First-principles data

formula, symmetry, method, remark, result
ellisite (Tl3AsS3), No. 160, rev-vdW-DF2, -, net magnetic moment 0.00 μB per atom
WCrMn2O6, No. 1, r2SCAN+U, -, volume 10.9 Å³ per atom
BiTeBr, No. 156, HSE06 with spin-orbit coupling, -, Rashba coefficient of the conduction edge in HSE06 2.32 eV Å; share of the conduction edge's spins on one axis in HSE06 50 %; overall share of the conduction edge's spins on one axis in HSE06 50 %; valley splitting of the valence edge in HSE06 0.000 meV; excess of the least direct gap over the band gap with spin-orbit coupling in HSE06 0.02 eV
LiAuF4, P-42c, DFT (r2SCAN), -, density 4.13 g/cm³; cohesive energy 3.23 eV/atom
K3V4F13, I4/mmm, r2SCAN+U, -, density 3.60 g/cm³; energy above competing phases 60 meV/atom
PdLi2I6, No. 162, hybrid DFT (HSE06), -, computed least direct gap 0.72 eV
Co3Fe2Y, No. 65, DFT (r2SCAN), -, largest atomic moment 2.90 μB; magnetisation 1.35 T; size of the spin polarisation at Fermi level 48 %; lead of parallel spins over the best other order 133 meV per magnetic atom
PbB2O3F2, No. 12, r2SCAN+rVV10, -, volume 10.8 Å³ per atom
ScMnLiSe3, No. 182, r2SCAN+rVV10, -, volume 20.0 Å³ per atom
Cs2AgSb, Cmcm, hybrid DFT (HSE06), -, computed least direct gap 1.75 eV; density 4.75 g/cm³; energy above competing phases -115 meV/atom
CePO4, No. 63, r2SCAN+U, the magnetic order is undecided, net magnetic moment 0.00 μB per atom
LiAlTe2, I-42d, DFT-LDA, -, net magnetic moment 0.00 μB per atom